| compound | case | functional | remark | minimum bond distance r_min(Pt–Pt) [Å] | longest Pt–Pt bond length [Å] | Pt–O bond length to the adsorbate [Å] |
|---|---|---|---|---|---|---|
| bare Pt(111) | surface Pt atom (bonded to 9 Pt, and to O of the adsorbate; level with the adsorbate-free surface's top heavy atom; one of 2 alike) beside the adsorbed product of the step H2O → OH* + H* (H2O dissociates at a bond to H), coverage 0.94 per nm² | r2SCAN+rVV10 | the program warned about the relaxation's electronic state; the product may have lower forms | 2.70 | 2.90 | 2.13 |